Relaxed structures from a DFT study of the gas-phase protolysis WH2Cp2 + CH3CH2OH → WH2(CH3CH2O)Cp + CpH

They can include metastable forms and fragments. Learned potentials proposed many of the starting structures.

A free molecule (7 C, 12 H, 1 O and 1 W atoms, singlet), relaxed in ωB97X-D3(BJ):
21
pbc="F F F"
W 0.033 -0.159 -0.39
C -0.612 1.992 2.647
H -0.722 2.827 3.357
H -1.606 1.727 2.255
H -0.213 1.12 3.187
C 0.315 2.387 1.512
H -0.081 3.256 0.962
H 1.315 2.656 1.893
O 0.475 1.325 0.593
C 0.459 -0.833 -2.47
H 0.559 -0.16 -3.32
C 1.505 -1.229 -1.548
H 2.551 -0.925 -1.589
C 0.925 -2.184 -0.623
H 1.441 -2.718 0.172
C -0.43 -2.402 -1.032
H -1.146 -3.045 -0.524
C -0.709 -1.592 -2.142
H -1.676 -1.504 -2.633
H -1.426 0.391 -1.055
H -0.96 -0.929 0.747

The reactants' complex (12 C, 18 H, 1 O and 1 W atoms, singlet), relaxed in ωB97X-D3(BJ):
32
pbc="F F F"
W 0.182 -1.097 -0.195
C 0.028 -0.025 -2.192
H 0.351 0.999 -2.367
C 0.811 -1.224 -2.327
H 1.854 -1.266 -2.632
C -0.033 -2.36 -2.067
H 0.243 -3.41 -2.133
C -1.34 -1.852 -1.803
H -2.216 -2.45 -1.558
C -1.303 -0.439 -1.877
H -2.145 0.226 -1.697
C 1.782 -2.283 0.893
H 1.997 -3.335 0.715
C 2.368 -1.153 0.222
H 3.115 -1.202 -0.568
C 1.859 0.054 0.816
H 2.141 1.077 0.577
C 0.983 -0.348 1.87
H 0.421 0.326 2.513
C 0.938 -1.762 1.918
H 0.335 -2.353 2.605
H -0.983 -2.093 0.543
H -0.942 0.008 0.459
C -1.413 2.961 1.814
H -2.338 3.447 2.164
H -0.56 3.406 2.351
H -1.472 1.892 2.076
C -1.242 3.136 0.31
H -2.103 2.682 -0.221
H -1.234 4.207 0.05
O -0.02 2.601 -0.173
H -0.065 1.631 -0.086
